{"formula": "cyclo[CH(SiCl₃)CHCHCHCH]* → cyclo[CH(SiCl₂)CHCHCHCH]* + Cl* on Si-terminated IrSi(011) (b < a < c)", "xc": "rev-vdW-DF2", "remark": "the barrier may be too low, as DFT didn't follow the whole path", "TS Si···Cl distance (bond cleavage) [Å]": 2.86, "magnitude of the imaginary frequency at the transition state in the rigid-slab approximation [1/cm]": 89, "net adsorbate charge at the transition state from Bader analysis [e]": -1.15, "zero-point energy contribution to the forward activation barrier [eV]": -0.05}
{"formula": "reaction SiH₃N(CH₃)₂(g) + SiH₄(g) → CH₃N(CH₃)SiH₂SiH₃(g) + H₂(g)", "xc": "ωB97X-D3(BJ)", "Si-Si distance (new bond in the first product) [Å]": 2.33, "Si-Si Mayer bond order (new bond in the first product)": 0.94, "first-product Hirshfeld net charge on the reaction-site Si [e]": 0.26, "newly formed H–H bond length in the second product [Å]": 0.76, "Mayer bond order of the newly formed hydrogen–hydrogen bond in the second product": 1.00}
{"formula": "reaction C2* → 2 C* on Si-terminated C49-TiSi2(021) (axes a < c < b)", "xc": "optB88-vdW//rev-vdW-DF2", "remark": "not checked against measurements", "reaction energy at infinite separation of the adsorbed species [eV]": -0.97}
{"formula": "reaction Ru(dmbd)(CO)2* → Ru(dmbd)(CO)* + CO* on Ru(10-11)", "case": "dmbd: 2,3-dimethylbutadiene", "xc": "harmonic transition-state theory on optB88-vdW//rev-vdW-DF2", "remark": "the same calculation in rev-vdW-DF2 missed its lab check on barriers", "log10 k_fwd (s⁻¹) at 200 °C": 11.2, "log10 k_fwd (s⁻¹) at 300 °C": 11.6, "log10 k_fwd (s⁻¹) at 400 °C": 11.9, "300 °C reverse rate constant per site at unit coverages, log10(k/s⁻¹)": 7.3}